DFT results

One impact of a neutral 6.8 eV Xe atom on clean (111)-oriented platinum surface (θi = 45° from the normal, impact parameters b1 = 0.92 Å and b2 = 1.05 Å (both top-layer Pt), Ts = 0 K, at F_max on the projectile) was studied in PBEsol on r²SCAN geometries (remark: not checked against measurements; one trajectory, not a mean), where its potential energy (relative to the slab at rest and the projectile far away) equals 2.80 eV. An O atom (bonded to 1 In, 1 Ga and 2 Zn; 3.84 Å from the defect) at an O vacancy (charge 0; the missing O was bonded to 2 Ga and 1 Zn; nearest metals In at 2.1 Å, Zn at 2.1 Å, Ga at 2.2 Å, Ga at 2.9 Å and In at 3.2 Å) in glassy InGaZnO4 was studied in r2SCAN meta-GGA (remark: not checked against measurements; a learned potential made the glass; with the core hole its sign may differ), where its initial-state O 1s binding-energy shift (relative to its element's mean in the defect-free film) equals 0.05 eV and its initial-state O 1s binding-energy shift (relative to the same atom without the defect) equals 0.21 eV. w-Al0.67Sc0.33N:(Mg,O) with Mg substituting 8.33% of cations and O substituting 8.33% of anions (fully relaxed, single Al28Sc16Mg4N44O4 SQS) was studied in HSE06 hybrid DFT (remark: the same calculation in r2SCAN+rVV10 missed its lab check), where its optical permittivity perpendicular to c equals 4.62 and its optical permittivity along c equals 4.82. Within r2SCAN meta-GGA, GaN:Be (P6₃mc) with [Be] = 6.1×10²⁰ cm⁻³ (1.39% of Ga sites) (non-SOC calculation, ordered array of neutral impurities, host at its undoped r2SCAN lattice constants) (remark: the same calculation in HSE06 missed its lab check) is found to have a rise of the absorption edge of 0.151 eV, an optical effective mass of the holes of 1.51 m_e and a unscreened plasma energy of 0.747 eV. Ag6 cluster on defective freestanding 1L-MoS2, with 1 of every 16 top-face S atoms missing (best structure from the search, no reaction with the substrate) was studied in r²SCAN+rVV10 (remark: this method missed its lab check), where its energy per atom relative to the bulk metal equals 1.01 eV and its binding energy per atom against free atoms (positive if bound) equals 2.17 eV. the O-site N dopant in amorphous InGaZnO (In/Ga/Zn = 3/1/2) was studied in DD-PBE0 (remark: a learned potential made the glass; not checked against measurements, and a related check on crystals missed; the sites that gave a value needn't be typical), where its standard deviation over sites of the reaction energy of filling the O vacancy (from ½N2, charge 0 when empty and -1 when filled, Fermi level at the conduction band minimum) equals 0.36 eV and its standard deviation over sites of the reaction energy of filling the O vacancy (from ½N2, charge +2 when empty and -1 when filled, Fermi level at the conduction band minimum) equals 0.99 eV. Within RPBE ΔSCF on r²SCAN+rVV10 geometries, a Si atom (in C3H9OSi; bonded to O and 3 C) of reacted SiMe3(OMe) (split into C3H9OSi (on Al and Ru) and CH3 (on Al and Ru)) on bare RuAl(110) surface (θ = 1.00 nm⁻²) (remark: its lab check passed, but had no case like this; other products may be lower) is found to have a core-level Si 2p3/2 binding energy (from the Fermi level, calibrated to one measured line) of 101.03 eV. Within ωB97M-V without VV10//ωB97X-D3(BJ), gaseous SiCl3(NiPr2) (name: trichloro(diisopropylamino)silane) is found to have a dipole moment of 3.00 D. Hf0.5Zr0.5O2 (monoclinic, P21/c) (epitaxially strained to the (011) plane of the polar phase at -1% biaxial strain, in its own lowest-energy orientation, single Hf16Zr16O64 SQS) was studied in r²SCAN+rVV10 (remark: not checked against measurements), where its mean static permittivity (at fixed strain) equals 21.9, its static permittivity normal to the film (at fixed strain, with its long axis at about 45° to the film's normal, its twofold axis in the film's plane and the normal within its acute angle) equals 18.8, its mean optical permittivity equals 4.72, its lowest principal static permittivity (at fixed strain) equals 16.2, its middle principal static permittivity (at fixed strain) equals 22.8 and its highest principal static permittivity (at fixed strain) equals 26.6. Within PBEsol ΔSCF on r²SCAN+rVV10 geometries, a surface Ru atom (bonded to O and 9 Ru, and to Cl of the adsorbate; 1.1 Å below the adsorbate-free surface's top heavy atom; one of 2 alike) beside reacted MoCl5 (split into Cl4Mo (on Ru) and Cl (on Ru)) on Ru(0001) surface with a 1/4 ML p(2×2) oxygen adlayer in hcp hollow sites (θ = 0.99 nm⁻²) (remark: its lab check passed, but had no case like this; other products may be lower) is found to have a core-level Ru 3d5/2 binding energy (from the Fermi level, calibrated to one measured line) of 280.18 eV and a core-level Ru 3d5/2 binding-energy shift (relative to the substrate's own line) of 0.19 eV. B20 PtAl (No. 198) was studied in RPBE//rev-vdW-DF2, where its harmonic enthalpy of formation at 298 K equals -1.022 eV/atom. the SiI4 crystal (molecular crystal, space group Pa-3, 8 formula units per primitive cell) was studied in rev-vdW-DF2 (remark: this method missed its lab check on differences between like compounds; melting and decomposition are ignored; this functional's sublimation energies depend on the pseudopotentials), where its log10 of the vapor pressure in Pa (25 °C) equals -0.8, its log10 of the vapor pressure in Pa (50 °C) equals 0.3, its log10 of the vapor pressure in Pa (100 °C) equals 2.1, its log10 of the vapor pressure in Pa (150 °C) equals 3.4 and its sublimation temperature at a vapor pressure of 1 Torr equals 375 K. F on O's site in amorphous In-Ga-Zn oxide (In:Ga:Zn = 1:3:6) (at an O site originally bonded to Ga at 1.79 Å, Zn at 1.90 Å, Zn at 2.00 Å) was studied in HISS (remark: a learned potential made the glass; not checked against measurements; one site in one model; a lower form of another sort isn't counted), where its transition level below conduction band (+1/-1) equals -0.13 eV. The reaction SiH2(NEt2)2 → C8H21N2Si* + H* (by C-H scission; SiH2(NEt2)2 = bis(diethylamino)silane) on Mo (110), bare (supercell area 1.12 nm², p_gas = 10 Pa) was studied in transition-state theory on r²SCAN+rVV10 (remark: this method missed its lab check on sticking probabilities; crowded by its periodic images; with estimated vibrations), where its log10 of the prefactor of the reaction from the adsorbed state in s⁻¹ (250 °C) equals 13.3 and its log10 of the rate constant of the reaction from the adsorbed state in s⁻¹ (250 °C) equals 7.4. An H on metal at an O vacancy holding two H (charge +2) in amorphous In-Ga-Zn-O (In:Ga:Zn = 4:2:3) was studied in HSE06 on r²SCAN geometries (remark: such values missed their lab check, which had only other elements; a learned potential made the glass), where its size of the quadrupole coupling C_Q of ²H (mean over 6 sites) equals 0.051 MHz, its size of the quadrupole coupling C_Q of ²H (lowest of 6 sites) equals 0.028 MHz, its size of the quadrupole coupling C_Q of ²H (highest of 6 sites) equals 0.073 MHz and its scatter (1σ) of the size of the quadrupole coupling C_Q of ²H (over 6 sites) equals 0.020 MHz. polar orthorhombic (Pca21) Hf0.5Zr0.5O2 with In on 6.25% of the cation sites and Ta on 6.25% of the cation sites (σ = 0, Hf14Zr14In2Ta2O64 SQS (one configuration), lowest path found for P reversal of 32 f.u., no constraint on the path) was studied in DFT-LDA (remark: not checked against measurements), where its switching barrier equals 48.2 meV per formula unit.